First-principles data

cubic Pd3Si [Pm-3m, no. 221], on the lattice of Ni3Si / HISS / density of states within about 0.2 eV of the Fermi energy: 0.141 states/eV per atom